Simulation summary

Compound, Symmetry, System, Functional, Remark, Result
GaPdMg, "P21/c, #14", -, HSE, -, density of states within about 0.4 eV of the Fermi energy 0.225 states/eV per atom
InAlAg6Mg8, "I4/mmm, #139", -, r²SCAN+SOC, -, density of states within about 0.4 eV of the Fermi energy 0.281 states/eV per atom
Zr2V4Mo2Si3Ge, C2, -, r²SCAN, -, density of states within about 0.4 eV of the Fermi energy 0.876 states/eV per atom
Zr4SSe6Te, "P3m1, #156", -, r²SCAN+SOC, -, density of states within about 0.4 eV of the Fermi energy 0.192 states/eV per atom
Pd4Pt3Fe4Mn, "Pmmm, #47", +4.5% shear strain between [100] and [010], HSE12s, not the ground state, density of states within about 0.4 eV of the Fermi energy 0.314 states/eV per atom; spin polarization near the Fermi level -27.43 %; maximum spin magnetic moment on a single atom 4.397 Bohr magnetons
C26H12Br4FeO2S12, C2/c, +1% biaxial strain in the (001) plane, rVV10, -, density of states within about 0.4 eV of the Fermi energy 0.108 states/eV per atom; spin polarization near the Fermi level -42.40 %; maximum spin magnetic moment on a single atom 3.645 Bohr magnetons; E_strain -0.019 meV atom⁻¹; mean in-plane stress (negative in compression) 0.120 GPa
C12H16Cl2AuN4O2, "P-1, #2", -, r²SCAN+D4, "doubtful: the average over energy may be far from the value at the Fermi level itself, and can even change the other way", density of states within about 0.4 eV of the Fermi energy 0.074 states/eV per atom
Ge2Si11C, Imm2, at 6 GPa, GGA-PBEsol, -, density of states within about 0.4 eV of the Fermi energy 0.084 states/eV per atom
Hf2Ir2Co2InGa, P-4m2, P-4m2 order with 33% unlike pairs, HLE17, -, density of states within about 0.4 eV of the Fermi energy 0.564 states/eV per atom
Sc4ZrTaCo6, I4/mmm, -, AM05, -, density of states within about 0.4 eV of the Fermi energy 0.807 states/eV per atom; spin polarization near the Fermi level 6.40 %; maximum spin magnetic moment on a single atom 0.609 Bohr magnetons
W3TaSe8, "Imm2, #44", +1% uniaxial strain along [100], GFN1-xTB (tight binding), -, density of states within about 0.4 eV of the Fermi energy 0.348 states/eV per atom; E_strain 0.955 meV atom⁻¹; stress along the uniaxial loading direction (positive for tension) 1.609 GPa
Ca3Ag2Zn2P4, P-3m1, -, r²SCAN, -, density of states within about 0.4 eV of the Fermi energy 0.068 states/eV per atom
FeGe4O4, Ibam, -, v2-sregTM, -, density of states within about 0.4 eV of the Fermi energy 0.291 states/eV per atom
ReSnNb2Se8, "Cm, #8", -, GAM, -, density of states within about 0.4 eV of the Fermi energy 0.385 states/eV per atom
GaNi2S3, "Cc, #9", -, GGA-PBEsol, -, density of states within about 0.4 eV of the Fermi energy 0.757 states/eV per atom
MnCo, "P4/mmm, #123", on the lattice of IrMn, r²SCAN+SOC, -, density of states within about 0.4 eV of the Fermi energy 0.838 states/eV per atom; maximum spin magnetic moment on a single atom 3.770 Bohr magnetons; maximum on-site orbital magnetic moment (absolute value) 0.069 Bohr magnetons
Zn2Pb4Se5Te, "P-3m1, #164", -, WC, -, density of states within about 0.4 eV of the Fermi energy 0.090 states/eV per atom
Cu7Pt5, "Cm, #8", -1.5% biaxial strain in the (001) plane, GGA-PBEsol, -, density of states within about 0.4 eV of the Fermi energy 0.616 states/eV per atom; E_strain 3.527 meV atom⁻¹; mean in-plane stress (negative in compression) -2.976 GPa
Ga3V2Si, "Fdd2, #43", -, r²SCAN, -, density of states within about 0.4 eV of the Fermi energy 0.612 states/eV per atom
Y3PS2, "C2/m, #12", Immm order, vdW-DF2, -, density of states within about 0.4 eV of the Fermi energy 0.387 states/eV per atom
SnCa3Ge5P6, "Cm, #8", -, SCAN, -, density of states within about 0.4 eV of the Fermi energy 0.096 states/eV per atom
IrSbTe, P21/c, -, GGA-PBEsol, -, density of states within about 0.4 eV of the Fermi energy 0.088 states/eV per atom; G_Hill 72.86 GPa; Hill Young's modulus E_H 184.5 GPa; polycrystalline Poisson's ratio ν (Hill average) 0.266; longitudinal acoustic velocity (polycrystalline average) 4.620 km s⁻¹; shear sound speed (polycrystalline) 2.607 km s⁻¹
Sc6AsS4, "Cmcm, #63", -, HSE, -, density of states within about 0.4 eV of the Fermi energy 0.452 states/eV per atom
Ni2NpGe2, "P4/mmm, #123", -, GGA-PBEsol, -, density of states within about 0.4 eV of the Fermi energy 1.791 states/eV per atom; maximum spin magnetic moment on a single atom 3.551 Bohr magnetons
Cu4Pd4La3, "Immm, #71", +1.5% uniaxial strain along [100], r²SCAN, -, density of states within about 0.4 eV of the Fermi energy 0.424 states/eV per atom; E_strain 1.218 meV atom⁻¹; stress along the uniaxial loading direction (positive for tension) 1.318 GPa
Ni7Ca3SiGe, "R3m, #160", -, r²SCAN+rVV10, -, density of states within about 0.4 eV of the Fermi energy 0.543 states/eV per atom
TiMo2S8, C2/m, -, GFN1-xTB (tight binding), -, density of states within about 0.4 eV of the Fermi energy 0.756 states/eV per atom
Zr12Cu3Ni, I4/mmm, -, r²SCAN+rVV10, -, density of states within about 0.4 eV of the Fermi energy 0.867 states/eV per atom
Ni3FeY4, "I4/mmm, #139", -, HSE, -, density of states within about 0.4 eV of the Fermi energy 0.533 states/eV per atom
RuYbO3, "Pnma, #62", -, BEEF-vdW, 4f moments left out, density of states within about 0.4 eV of the Fermi energy 0.525 states/eV per atom; spin polarization near the Fermi level -47.83 %; maximum spin magnetic moment on a single atom 0.763 Bohr magnetons
Hf3TaAl2C2, P-6m2, -, r²SCAN, -, density of states within about 0.4 eV of the Fermi energy 0.293 states/eV per atom; energy relative to the P3m1 ordering 0.241 meV atom⁻¹
La4In5S13, Pbam, -, r²SCAN+D4, -, density of states within about 0.4 eV of the Fermi energy 0.150 states/eV per atom